{"formula": "YCu4Au", "sg": "F-43m, No. 216", "xc": "r2SCAN", "main component V_zz of the EFG tensor at Y [×10²¹ V/m²]": 0.00, "main component V_zz of the EFG tensor at Cu [×10²¹ V/m²]": -3.68, "asymmetry parameter η of the Cu EFG tensor": 0.00, "magnitude of C_Q(Cu) [MHz]": 19.6, "highest pure quadrupole resonance frequency of copper [MHz]": 9.79, "main component V_zz of the EFG tensor at Au [×10²¹ V/m²]": 0.00}
{"formula": "Ho3CuSiS7", "sg": "P63", "xc": "r2SCAN", "main component V_zz of the EFG tensor at Cu [×10²¹ V/m²]": 9.34, "asymmetry parameter η of the Cu EFG tensor": 0.00, "magnitude of C_Q(Cu) [MHz]": 49.7, "highest pure quadrupole resonance frequency of copper [MHz]": 24.8, "main component V_zz of the EFG tensor at Si [×10²¹ V/m²]": -0.90, "asymmetry parameter η of the Si EFG tensor": 0.00}
{"formula": "KAgCu2Cl4", "sg": "I222, No. 23", "xc": "r2SCAN+rVV10", "main component V_zz of the EFG tensor at Cu [×10²¹ V/m²]": -7.86, "asymmetry parameter η of the Cu EFG tensor": 0.32, "magnitude of C_Q(Cu) [MHz]": 41.8, "highest pure quadrupole resonance frequency of copper [MHz]": 21.3, "main component V_zz of the EFG tensor at Cl [×10²¹ V/m²]": 7.81, "asymmetry parameter η of the Cl EFG tensor": 0.89}
{"formula": "KZn2(BO3)Cl2", "sg": "R32, No. 155", "xc": "r2SCAN", "main component V_zz of the EFG tensor at K [×10²¹ V/m²]": 1.26, "asymmetry parameter η of the K EFG tensor": 0.00, "magnitude of C_Q(K) [MHz]": 1.84, "highest pure quadrupole resonance frequency of potassium [MHz]": 0.918, "main component V_zz of the EFG tensor at Zn [×10²¹ V/m²]": 0.51, "asymmetry parameter η of the Zn EFG tensor": 0.00}
{"formula": "Rb2Rh(IO3)6", "sg": "R-3, No. 148", "xc": "r2SCAN", "main component V_zz of the EFG tensor at Rb [×10²¹ V/m²]": 4.43, "asymmetry parameter η of the Rb EFG tensor": 0.00, "magnitude of C_Q(Rb) [MHz]": 14.3, "highest pure quadrupole resonance frequency of rubidium [MHz]": 7.15, "main component V_zz of the EFG tensor at Rh [×10²¹ V/m²]": 18.7, "asymmetry parameter η of the Rh EFG tensor": 0.00}
{"formula": "Ni2SnSb", "sg": "P-6m2", "xc": "r2SCAN", "main component V_zz of the EFG tensor at Ni [×10²¹ V/m²]": -2.78, "asymmetry parameter η of the Ni EFG tensor": 0.00, "magnitude of C_Q(Ni) [MHz]": 10.9, "highest pure quadrupole resonance frequency of nickel [MHz]": 5.45, "main component V_zz of the EFG tensor at Sn [×10²¹ V/m²]": 10.6, "asymmetry parameter η of the Sn EFG tensor": 0.00}
{"formula": "C10H12FNO3", "sg": "P21", "xc": "r2SCAN+rVV10", "main component V_zz of the EFG tensor at N [×10²¹ V/m²]": 2.56, "asymmetry parameter η of the N EFG tensor": 0.75, "magnitude of C_Q(N) [MHz]": 1.27, "highest pure quadrupole resonance frequency of nitrogen [MHz]": 1.19, "main component V_zz of the EFG tensor at F [×10²¹ V/m²]": 27.4, "asymmetry parameter η of the F EFG tensor": 0.17}
{"formula": "KTlZn2Cl8", "sg": "C2/m, No. 12", "xc": "r2SCAN+rVV10", "main component V_zz of the EFG tensor at K [×10²¹ V/m²]": -1.70, "asymmetry parameter η of the K EFG tensor": 0.20, "magnitude of C_Q(K) [MHz]": 2.48, "highest pure quadrupole resonance frequency of potassium [MHz]": 1.25, "main component V_zz of the EFG tensor at Tl [×10²¹ V/m²]": -5.05, "asymmetry parameter η of the Tl EFG tensor": 0.47}
{"formula": "BaFeIrO6", "sg": "P312, No. 149", "xc": "r2SCAN+U", "main component V_zz of the EFG tensor at Ba [×10²¹ V/m²]": -6.49, "asymmetry parameter η of the Ba EFG tensor": 0.41, "magnitude of C_Q(Ba) [MHz]": 37.0, "highest pure quadrupole resonance frequency of barium [MHz]": 19.0, "main component V_zz of the EFG tensor at Fe [×10²¹ V/m²]": 4.56, "asymmetry parameter η of the Fe EFG tensor": 0.31}
{"formula": "La3Pt6Zn2", "sg": "Im-3m, No. 229", "xc": "r2SCAN", "main component V_zz of the EFG tensor at La [×10²¹ V/m²]": 16.0, "asymmetry parameter η of the La EFG tensor": 0.00, "magnitude of C_Q(La) [MHz]": 79.9, "highest pure quadrupole resonance frequency of lanthanum [MHz]": 17.1, "main component V_zz of the EFG tensor at Zn [×10²¹ V/m²]": 11.1, "asymmetry parameter η of the Zn EFG tensor": 0.00}
{"formula": "LaBiScO2", "sg": "Cmcm, No. 63", "xc": "r2SCAN", "main component V_zz of the EFG tensor at La [×10²¹ V/m²]": -2.54, "asymmetry parameter η of the La EFG tensor": 0.70, "magnitude of C_Q(La) [MHz]": 12.6, "highest pure quadrupole resonance frequency of lanthanum [MHz]": 2.57, "main component V_zz of the EFG tensor at Bi [×10²¹ V/m²]": -72.1, "asymmetry parameter η of the Bi EFG tensor": 0.08}
{"formula": "BiInO4", "sg": "Cmmm, No. 65", "xc": "r2SCAN", "main component V_zz of the EFG tensor at Bi [×10²¹ V/m²]": 28.0, "asymmetry parameter η of the Bi EFG tensor": 0.79, "magnitude of C_Q(Bi) [MHz]": 285, "highest pure quadrupole resonance frequency of bismuth [MHz]": 45.1, "main component V_zz of the EFG tensor at In [×10²¹ V/m²]": -6.04, "asymmetry parameter η of the In EFG tensor": 0.15}
{"formula": "Sr2LaZn2", "sg": "P4/mbm, No. 127", "xc": "r2SCAN", "main component V_zz of the EFG tensor at Sr [×10²¹ V/m²]": -2.98, "asymmetry parameter η of the Sr EFG tensor": 0.56, "magnitude of C_Q(Sr) [MHz]": 22.0, "highest pure quadrupole resonance frequency of strontium [MHz]": 3.56, "main component V_zz of the EFG tensor at La [×10²¹ V/m²]": 5.80, "asymmetry parameter η of the La EFG tensor": 0.00}
{"formula": "magnesium sulfide (MgS)", "sg": "P4_2/mnm, No. 136", "xc": "r2SCAN", "main component V_zz of the EFG tensor at Mg [×10²¹ V/m²]": 0.69, "asymmetry parameter η of the Mg EFG tensor": 0.10, "magnitude of C_Q(Mg) [MHz]": 3.33, "highest pure quadrupole resonance frequency of magnesium [MHz]": 0.996, "main component V_zz of the EFG tensor at S [×10²¹ V/m²]": -0.86, "asymmetry parameter η of the S EFG tensor": 0.17}
{"formula": "Zr2Pt", "sg": "I4/mcm, No. 140", "xc": "r2SCAN", "main component V_zz of the EFG tensor at Zr [×10²¹ V/m²]": 8.07, "asymmetry parameter η of the Zr EFG tensor": 0.72, "magnitude of C_Q(Zr) [MHz]": 34.3, "highest pure quadrupole resonance frequency of zirconium [MHz]": 9.51}
{"formula": "Ba3InGa2O8", "sg": "C2/m, No. 12", "xc": "r2SCAN", "main component V_zz of the EFG tensor at In [×10²¹ V/m²]": 4.49, "asymmetry parameter η of the In EFG tensor": 0.89, "magnitude of C_Q(In) [MHz]": 83.8, "highest pure quadrupole resonance frequency of indium [MHz]": 13.0, "main component V_zz of the EFG tensor at Ga [×10²¹ V/m²]": -2.72, "asymmetry parameter η of the Ga EFG tensor": 0.24}
{"formula": "Rb2PbSn2S4", "sg": "C2/m, No. 12", "xc": "r2SCAN+rVV10", "main component V_zz of the EFG tensor at Rb [×10²¹ V/m²]": -3.72, "asymmetry parameter η of the Rb EFG tensor": 0.73, "magnitude of C_Q(Rb) [MHz]": 12.0, "highest pure quadrupole resonance frequency of rubidium [MHz]": 6.52, "main component V_zz of the EFG tensor at Pb [×10²¹ V/m²]": -6.28, "asymmetry parameter η of the Pb EFG tensor": 0.72}
{"formula": "V2W2Cr", "sg": "C2/m, No. 12", "xc": "r2SCAN", "main component V_zz of the EFG tensor at Cr [×10²¹ V/m²]": 0.42, "asymmetry parameter η of the Cr EFG tensor": 0.07, "magnitude of C_Q(Cr) [MHz]": 1.52, "highest pure quadrupole resonance frequency of chromium [MHz]": 0.762}
{"formula": "ThTe2Br2", "sg": "C2/m, No. 12", "xc": "r2SCAN+rVV10", "main component V_zz of the EFG tensor at Th [×10²¹ V/m²]": 5.50, "asymmetry parameter η of the Th EFG tensor": 0.89, "magnitude of C_Q(Th) [MHz]": 414, "highest pure quadrupole resonance frequency of thorium [MHz]": 111, "main component V_zz of the EFG tensor at Br [×10²¹ V/m²]": -9.73, "asymmetry parameter η of the Br EFG tensor": 0.94}
{"formula": "Cs6TaP4", "sg": "P6_3mc, No. 186", "xc": "r2SCAN+rVV10", "main component V_zz of the EFG tensor at Ta [×10²¹ V/m²]": 1.65, "asymmetry parameter η of the Ta EFG tensor": 0.00, "magnitude of C_Q(Ta) [MHz]": 127, "highest pure quadrupole resonance frequency of tantalum [MHz]": 27.1}
{"formula": "LuCuB5O10", "sg": "Ibam, No. 72", "xc": "r2SCAN+U", "main component V_zz of the EFG tensor at Lu [×10²¹ V/m²]": -23.2, "asymmetry parameter η of the Lu EFG tensor": 0.50, "magnitude of C_Q(Lu) [MHz]": 1956, "highest pure quadrupole resonance frequency of lutetium [MHz]": 408, "main component V_zz of the EFG tensor at Cu [×10²¹ V/m²]": -18.2, "asymmetry parameter η of the Cu EFG tensor": 0.13}
{"formula": "GeAsP", "sg": "P2_1, No. 4", "xc": "r2SCAN+rVV10", "main component V_zz of the EFG tensor at Ge [×10²¹ V/m²]": 2.60, "asymmetry parameter η of the Ge EFG tensor": 0.05, "magnitude of C_Q(Ge) [MHz]": 12.3, "highest pure quadrupole resonance frequency of germanium [MHz]": 2.05, "main component V_zz of the EFG tensor at As [×10²¹ V/m²]": -13.0, "asymmetry parameter η of the As EFG tensor": 0.86}
{"formula": "orthorhombic LaGaO3", "sg": "Pnma", "xc": "r2SCAN", "main component V_zz of the EFG tensor at La [×10²¹ V/m²]": -10.7, "asymmetry parameter η of the La EFG tensor": 0.11, "magnitude of C_Q(La) [MHz]": 53.1, "highest pure quadrupole resonance frequency of lanthanum [MHz]": 11.4, "main component V_zz of the EFG tensor at Ga [×10²¹ V/m²]": -0.46, "asymmetry parameter η of the Ga EFG tensor": 0.24}
{"formula": "Ni4Al", "sg": "I4/m", "xc": "r2SCAN", "main component V_zz of the EFG tensor at Ni [×10²¹ V/m²]": -1.55, "asymmetry parameter η of the Ni EFG tensor": 0.29, "magnitude of C_Q(Ni) [MHz]": 6.07, "highest pure quadrupole resonance frequency of nickel [MHz]": 3.08, "main component V_zz of the EFG tensor at Al [×10²¹ V/m²]": 0.21, "asymmetry parameter η of the Al EFG tensor": 0.00}